Computed values

Within PBEsol, monoclinic Fe-Co-Ga compound FeCo₆Ga₃ [P2₁/m] (-3% strain applied along the [100] axis) is found to have a distance from gallium to the furthest atom in its first coordination sphere of 2.883 angstrom and a mean lateral strain ε_lat of 1.071 %.
monoclinic Sb₂Ga₂SSe₅ [Cm] (-0.75% strain applied along the [001] axis) was studied in HSE06+D3, where its distance from gallium to the furthest atom in its first coordination sphere equals 2.641 angstrom and its mean lateral strain ε_lat equals 0.125 %.
Within r2SCAN, orthorhombic gallium scandium nitride GaSc₂N₃ [Cmcm] ((100)-plane biaxial strain: +1.5%) is found to have a distance from gallium to the furthest atom in its first coordination sphere of 2.288 angstrom and a relative change in the (100) interplanar spacing of -1.521 %.
Within r2SCAN, orthorhombic copper gallium aluminum selenide Cu₂GaAlSe₄ [Aem2] ((001)-plane biaxial strain: +2.4%) is found to have a distance from gallium to the furthest atom in its first coordination sphere of 2.517 angstrom and a relative change in the (001) interplanar spacing of -2.920 %.
Within r2SCAN+rVV10, triclinic YGaI₂Cl₂ [P1̄] is found to have a distance from gallium to the furthest atom in its first coordination sphere of 3.272 angstrom.
Within HSE06, Ga2Al8P4Sb5As [C2] (+1% biaxial strain in the (001) plane) is found to have a distance from gallium to the furthest atom in its first coordination sphere of 2.620 angstrom and a relative change in the (001) interplanar spacing of -0.899 %.
orthorhombic indium gallium phosphide In₂Ga₃P₅ [Imm2] ((100)-plane biaxial strain: +0.8%) was studied in HSE06, where its distance from gallium to the furthest atom in its first coordination sphere equals 2.414 angstrom and its relative change in the (100) interplanar spacing equals -0.451 %.
orthorhombic Ga₃AlPAs₃ [Pmm2] (-3% strain applied along the [100] axis) was studied in HSE06, where its distance from gallium to the furthest atom in its first coordination sphere equals 2.459 angstrom and its mean lateral strain ε_lat equals 0.676 %.
Within r2SCAN, orthorhombic Co-Ga compound Co₅Ga₆ [Immm] (-1% strain applied along the [100] axis) is found to have a distance from gallium to the furthest atom in its first coordination sphere of 3.010 angstrom and a mean lateral strain ε_lat of 0.269 %.
LiAgCu4Ga2S8 [Amm2] (+1% biaxial strain in the (010) plane) was studied in r2SCAN, where its distance from gallium to the furthest atom in its first coordination sphere equals 2.309 angstrom and its relative change in the (010) interplanar spacing equals -1.197 %.
orthorhombic Mg-Pd-Al-Ga compound Mg₆Pd₂AlGa [Pmm2] was studied in r2SCAN, where its distance from gallium to the furthest atom in its first coordination sphere equals 3.005 angstrom.
Ga4AlSb5 [Cm] (-0.75% uniaxial strain along [0001]) was studied in r2SCAN, where its distance from gallium to the furthest atom in its first coordination sphere equals 2.660 angstrom and its mean lateral strain ε_lat equals 0.140 %.